When the (10-10) surface plane of GdNiAl (P-62m) (17.7 Å thin film) is calculated with HISS, the density of states within about 0.2 eV of the Fermi level is 0.495 states/eV per atom, the spin polarisation near the Fermi level is 19.02 % and the largest spin moment on one atom is 7.277 μB.

We ran AM05 on the (010) surface plane of Zr2VCN2 (Imm2) (6.7 Å thin film) and found that its density of states within about 0.2 eV of the Fermi level is 0.336 states/eV per atom, its spin polarisation near the Fermi level is 17.49 % and its largest spin moment on one atom is 0.698 μB.

We ran r2SCAN on the (001) surface of MnNi2 (I41/amd) (10.8 Å film) and found that its density of states within about 0.2 eV of the Fermi level is 0.668 states/eV per atom, its spin polarisation near the Fermi level is -54.50 % and its largest spin moment on one atom is 3.959 μB.

We ran r2SCAN+SOC on the (100) surface plane of V7W2Mo2 (C2/m) (10.8 Å thin film) and found that its density of states within about 0.2 eV of the Fermi level is 1.063 states/eV per atom.

When Mg3Au2In (P4/mmm) is calculated with r2SCAN+D4, the density of states within about 0.2 eV of the Fermi level is 0.322 states/eV per atom.

When the (101) surface plane of MgNb2Ir3 (P4/mmm) (11.3 Å thin film) is calculated with rVV10, the density of states within about 0.2 eV of the Fermi level is 0.690 states/eV per atom.

When ordered LaP0.8Sb0.2 (C2/m) is calculated with HSE06, the density of states within about 0.2 eV of the Fermi level is 0.047 states/eV per atom.

When the (110) surface plane of Zr3Ti2Ag (P4/mmm) (10.8 Å thin film) is calculated with PBEsol, the density of states within about 0.2 eV of the Fermi level is 1.429 states/eV per atom.

When Pt3Pd2 (I4/mmm) is calculated with rev-vdW-DF2, the density of states within about 0.2 eV of the Fermi level is 1.897 states/eV per atom.

When the (001) surface plane of AlSn4 (Ccce) (9.9 Å thin film) is calculated with PBEsol, the density of states within about 0.2 eV of the Fermi level is 0.465 states/eV per atom.

We ran PBEsol on the (11-20) surface plane of Ni6In2SnSb (P-6m2) (8.3 Å thin film) and found that its density of states within about 0.2 eV of the Fermi level is 0.678 states/eV per atom.

When the (100) surface plane of CaPd2In7 (I4/mmm) (6.9 Å thin film) is calculated with HSE06, the density of states within about 0.2 eV of the Fermi level is 0.508 states/eV per atom.

When NiCu4Al5 (P4/mmm) is calculated with LDA, the density of states within about 0.2 eV of the Fermi level is 0.223 states/eV per atom.

When the (110) surface of Y5Ag (P4/mmm) (7.5 Å film) is calculated with MS-PBEl, the density of states within about 0.2 eV of the Fermi level is 1.768 states/eV per atom.

We ran HISS on RuZn4 (I4/m) and found that its density of states within about 0.2 eV of the Fermi level is 0.193 states/eV per atom.

We ran HSE06 on a (101) film of Ti2Ni (about 14 Å thick ({310} on the underlying cubic axes), with Sc for the outermost Ti) and found that its density of states within about 0.2 eV of the Fermi level is 0.570 states/eV per atom.